First-principles data

When the reaction C6H9* + H2O → hexyne + OH* at a full inhibitor layer of 3-hexyne (bound by hexyne → C6H9* + ½ H2; 3.4 per nm²) on clean Co(0001) surface (surface cell area 1.47 nm²) is calculated with r²SCAN+rVV10 (remark: this method missed its lab check on layers' densities and losses), the reaction energy from the separated reactants to the adsorbed products is -0.63 eV, the energy of the separated products relative to the separated reactants is 0.73 eV and the byproduct desorption energy, E<sub>des</sub> is 1.36 eV.
We ran rev-vdW-DF2//r²SCAN+rVV10 on the reaction [C4H9S]* + WOCl4 → Cl* + [C4H9S]WOCl3 at a full inhibitor layer of butanethiol (bound by BuSH → C4H9S* + ½ H2; 6.1 per nm²), less one molecule per cell, on bare W(110) (1.48 nm² cell) (remark: not checked against measurements; the reference layer relaxed to a lower form) and found that its energy of the separated products relative to the separated reactants is 1.02 eV.